Calculated properties

formula & space group & case & theory & remark & result & lab value \\
\hline
ordered Sn$_{0.6}$Ge$_{0.4}$Se$_2$ & C2/m & - & HSE06+D3(BJ) & - & computed energy band gap 0.80 eV & - \\
YbCu$_2$ & P6$_3$/mmc & - & r²SCAN & doubtful: the average over energy may be far from the value at the Fermi level itself, and can even change the other way & density of electronic states g(E) within roughly 0.4 eV on either side of the Fermi level 2.757 states/eV per atom & - \\
W$_3$GeSi$_5$ & I4mm & (110) face, slab thickness = 6.8 Å & r²SCAN & - & nearest-neighbor distance averaged over all atoms 2.514 Å; height difference between the highest and lowest nuclei in the film 5.023 Å; shortest nearest-neighbor distance 2.456 Å & - \\
silver indium selenide & R$\bar{3}$m & - & HSE06 & - & computed largest gap near E$_F$ 0.280 eV; computed energy gap between occupied and unoccupied states 0.280 eV & AgInSe2 (chalcopyrite, I-42d): band gap = 1.24 eV \\
Ti$_3$FeIr$_2$ & P4/mmm & (101) face, slab thickness = 14.0 Å & r²SCAN & - & density of electronic states g(E) within roughly 0.2 eV on either side of the Fermi level 0.668 states/eV per atom & - \\
α-tungsten monoboride & I4$_1$/amd & (100) face, slab thickness = 7.8 Å & HSEsol & doubtful: it includes the strain energy of another functional's geometry & γ$_{surf}$ 4.29 J/m2 & - \\
Rh5Ge2Si & Pbam & (100) surface, 10.7 Å film & HISS & - & work function 4.63 eV & - \\
Mg$_2$OS & Pmmn & arsenic replacing sulfur ($\mathrm{As_{S}}$), sublattice concentration 1/8 & r2SCAN+D3(BJ)-ATM & - & substitutional energy 3.58 eV & - \\
Ga$_2$Sn$_2$Bi & P4/mbm & (100) face, slab thickness = 12.8 Å & HSE06 & - & computed energy band gap 0.00 eV & - \\
Cd$_3$ZnSe$_3$Te & Cm & (010) face, slab thickness = 8.6 Å & HISS & - & computed energy band gap 2.76 eV & - \\
Sc$_2$RuIr & - & thin (110)-oriented layer, ~9 Å thick, outermost Ir replaced by Pt & HSE06 & - & density of electronic states g(E) within roughly 0.2 eV on either side of the Fermi level 0.518 states/eV per atom & - \\
Ba$_4$Pt$_4$In$_2$SnPbGe$_8$ & I4mm & - & BEEF-vdW & doubtful: it includes the strain energy of another functional's geometry & mixing energy relative to Ba$_2$Pt$_2$InSnGe$_4$ and Ba$_2$Pt$_2$InPbGe$_4$ in the P4mm structure 0.087 meV per atom & - \\